First-principles data

HSE gives a chlorine atom occupying a sulfur lattice site (site 3 of 4) in AgS2 (Cc, No. 9) (site fraction 1/32) a calculated ε(lowest unoccupied) − ε(highest occupied) of 1.260 eV, a total spin moment m_s of the cell of 1 Bohr magnetons and a highest spin moment of any atom of 0.286 Bohr magnetons.
r²SCAN gives AsBiK2Mg2 (P4mm, No. 99) a C44 of 12.34 GPa, a ν_H of 0.227, a longitudinal wave speed c_L in a polycrystal of 3.577 km s⁻¹, an aggregate shear-wave velocity V_S of 2.126 km s⁻¹ and a θ_D from elastic constants of 225.3 K.
TM gives Ge3NiPt2Zr3 (Imm2, No. 44) (remark: doubtful: it includes the strain energy of another functional's geometry) a formation energy from the elements of -0.91 eV/atom.
r2SCAN+D3(BJ)-ATM gives a magnesium atom occupying a silver lattice site (next to 12 Ag) in Ag3Cu4 (R-3m, No. 166) (16.7% Mg-doped) a density of electronic states g(E) within roughly 0.4 eV on either side of the Fermi level of 0.276 states/eV per atom.
rev-vdW-DF2 predicts that a (11-20) film of OZr3 (thickness of about 11 Å, with substitution of the outermost Zr by Hf) has a work function Φ of 3.65 eV.
HSE predicts that the InMgZr2 (100) surface (I4/mmm, No. 139) (10.9 Å slab) (remark: doubtful: it includes the strain energy of another functional's geometry) has a surface energy γ of 1.48 J/m^2.
GGA-PBEsol gives the (001) surface of YCo4Sn2Ge4 (I-42m) (8.3 Å film) a density of electronic states g(E) within roughly 0.2 eV on either side of the Fermi level of 0.640 states/eV per atom.
r²SCAN gives a calcium atom occupying a lanthanum lattice site in orthorhombic GaLaO3 (Pnma, No. 62) (site fraction 1/8) a total spin moment m_s of the cell of 0.991 Bohr magnetons and a highest spin moment of any atom of 0.053 Bohr magnetons.